According to r²SCAN, Ge12 Pd4 Sr1 [Im-3, No. 204] has an electric field gradient Vzz at Sr of 0.00 ×10²¹ V/m², an electric field gradient Vzz at Pd of 0.73 ×10²¹ V/m², an electric field gradient asymmetry η at the palladium nucleus of 0.00, a magnitude of e²qQ/h at the Pd site of 11.7 MHz, a Pd NQR frequency ν_NQR (highest line) of 3.51 MHz and an electric field gradient Vzz at Ge of 5.10 ×10²¹ V/m².
According to r²SCAN, Ag1 Fe1 Zn2 [R-3m, No. 166] has a 3d-projected local density of states at the Fermi level per eV per iron atom of 0.76, a 4d-projected local density of states at the Fermi level per eV per silver atom of 0.037 and a 3d-projected local density of states at the Fermi level per eV per zinc atom of 0.008.
According to r²SCAN, Au1 Ga3 Mg3 Pt2 [P-62m, No. 189] has an ε″ (interband, 3 eV) of 5.7 and an ε″ (interband, 5 eV) of 5.6.
According to r²SCAN shifted to the HSE06 gap, Ca2 S1 Se1 [P4/mmm, No. 123] has a photon energy at which the direct absorption coefficient reaches 1 μm⁻¹ of 4.04 eV, a computed excess of the optical onset over the energy gap of 0.87 eV, a photon energy at which the direct absorption coefficient reaches 10 μm⁻¹ of 4.15 eV, an optical absorption coefficient for vertical transitions at a wavelength of 589 nm of 0.00 per μm and an ideal solar conversion efficiency of a 0.5 micron thick PV cell without phonon-assisted absorption of 0.4 %.
At the r²SCAN+rVV10 level, C7H9ClN4O [P-1, No. 2] shows a closest H–N contact distance of 1.03 Å, a closest C–H contact distance of 1.09 Å, a closest C–O contact distance of 1.24 Å, a closest C–N contact distance of 1.32 Å, a nearest-neighbour C–C distance of 1.37 Å and a closest H–Cl contact distance of 2.06 Å.
According to r²SCAN+rVV10, Au1 Ce1 Sb2 [P4/nmm, No. 129] has a Ce-projected spin moment magnitude from a calculation with spin-orbit coupling of 0.91 Bohr magnetons.
At the r²SCAN level, Pd2 Sc3 Zn3 [P-62m, No. 189] (remark: metallic, and in good metals electrons carry most of the heat) shows a Pugh ratio (K/G) of 3.16, a longitudinal acoustic velocity of 4.60 km s⁻¹, a transverse wave speed cT of 2.17 km s⁻¹, a mean acoustic wave velocity of 2.44 km s⁻¹, a Debye temperature TD of 278 K and a glass limit of κ_lat of 0.72 W/(m·K).
At the r²SCAN level, VCoNiPt [Pmmm] shows a C11 of 308 GPa, a C12 of 166 GPa, a C13 of 144 GPa, a C22 of 311 GPa, a C23 of 142 GPa and a C33 of 345 GPa.
At the r²SCAN level, TiMn2Co5 [I4/mmm] shows a C11 of 295 GPa, a C12 of 47.6 GPa, a C13 of 99.5 GPa, a C33 of 237 GPa, a C44 of 119 GPa and a C66 of 63.8 GPa.
According to r²SCAN+rVV10, C9H13NO2S [P21] has an electric field gradient Vzz at N of -9.61 ×10²¹ V/m², an electric field gradient asymmetry η at the nitrogen nucleus of 0.36, a magnitude of e²qQ/h at the N site of 4.75 MHz, a N NQR frequency ν_NQR (highest line) of 3.99 MHz, an electric field gradient Vzz at S of 3.57 ×10²¹ V/m² and an electric field gradient asymmetry η at the sulfur nucleus of 0.49.
At the r²SCAN shifted to the HSE06 gap level, Ca3(PO4)2 [Amm2] shows a photon energy at which the direct absorption coefficient reaches 1 μm⁻¹ of 6.98 eV, a computed excess of the optical onset over the energy gap of 0.58 eV, a photon energy at which the direct absorption coefficient reaches 10 μm⁻¹ of 7.75 eV, an optical absorption coefficient for vertical transitions at a wavelength of 589 nm of 0.00 per μm and an ideal solar conversion efficiency of a 0.5 micron thick PV cell without phonon-assisted absorption of 0.0 %.
According to HSE06, O2 Rb1 [Immm, No. 71] has a computed Eg of 1.99 eV.
According to r²SCAN, Mg1 Na1 O6 W1 Y1 [P2_1, No. 4] has an average Na Bader charge of 0.89 e, an average Y Bader charge of 2.25 e, an average Mg Bader charge of 1.77 e, an average W Bader charge of 3.12 e and an average O Bader charge of -1.34 e.
At the r²SCAN shifted to the HSE06 gap level, Ag1 Ba1 O8 W2 [P-1, No. 2] shows a refractive index at 589 nm in a direction 48° from the b axis of 1.64, a n(589 nm) at 34° from the a axis of 1.84 and a 589 nm refractive index for polarization 35° off the c-axis of 2.07.
According to r²SCAN+U, Br2 Cs2 I4 Pu1 [C2/m, No. 12] has a Pu-projected spin moment magnitude from a calculation with spin-orbit coupling of 3.96 Bohr magnetons.
At the r²SCAN+rVV10 level, C18H12AuS12 [P-1, No. 2] shows an ε″ (interband, 3 eV) of 5.1 and an ε″ (interband, 5 eV) of 3.6.